Simulation summary

When MgYPt4 (F-43m) is calculated with hybrid DFT (HSE06) (remark: without LO-TO splitting), the ω_max(Γ) is 251 cm-1.
We ran DFT (LDA) on LuTaN2O (No. 26) (remark: doubtful: it includes the strain energy of another functional's geometry) and found that its formation energy is -2.2 eV atom⁻¹.
We ran DFT (r2SCAN) on CsLaSeTe (No. 160) and found that its atomic volume is 40 A^3/atom.
When SiSe2 (No. 205) is calculated with LDA+SOC, the density of states N(E) averaged over approximately EF ± 0.4 eV is 0.407 states/eV per atom.
When VTiSiGe3 (No. 5) is calculated with hybrid DFT (HSE06), the calculated band gap is 0.0 eV.
When MgSc2ZrO6 (No. 146) is calculated with evGW0@r2SCAN, the calculated band gap is 7.0 eV.
We ran r2SCAN50 on BeCdSe2 (No. 115) (using the BeZnSe2 cell parameters) and found that its calculated smallest direct gap is 5.581 eV.
We ran optB88-vdW on In2SeI4 (I4/mmm) and found that its single-crystal elastic constant C13 is 6.27 GPa, its single-crystal elastic constant C33 is 20.70 GPa, its single-crystal elastic constant C44 is 5.08 GPa, its isotropic Poisson ratio (VRH) is 0.293, its longitudinal wave velocity of the polycrystalline aggregate is 2.184 km s⁻¹ and its aggregate shear-wave velocity VS is 1.181 km s⁻¹.
We ran r2SCAN+D3(BJ) on RbBa2TaO5 (No. 71) (-0.8% equibiaxial strain in (010)) (remark: without LO-TO splitting) and found that its ω_max(Γ) is 693 cm-1.
We ran r2SCAN+D3(BJ)-ATM on Sr2AgSn (C2) and found that its density of states N(E) averaged over approximately EF ± 0.4 eV is 0.621 states/eV per atom.
We ran DFT (PBEsol) on Hg2Mg3S2Te3 (Imm2) and found that its aggregate shear-wave velocity VS is 1.625 km s⁻¹ and its Debye temperature ΘD from the average sound velocity is 176.9 K.
We ran GFN1-xTB (tight binding) on Be3ZnSeTe3 (No. 6) (-1% equibiaxial strain in (100)) and found that its frequency of the lowest Γ-point optical mode (negative values denote imaginary frequencies) is 62.33 cm-1.
We ran DFT (r2SCAN) on Ag2CuAsS4 (I-4) and found that its formation energy is -0.2 eV atom⁻¹.
We ran DFT (r2SCAN) on K2MnI5Br (No. 107) (remark: without LO-TO splitting) and found that its ω_max(Γ) is 244 cm-1.
When Zn3S2Se (No. 44) is calculated with Stillinger-Weber (force field), the frequency of the lowest Γ-point optical mode (negative values denote imaginary frequencies) is 115.1 cm-1.
We ran hybrid DFT (HSE06) on BaAlGaPo4 (No. 23) and found that its calculated band gap is 1.0 eV.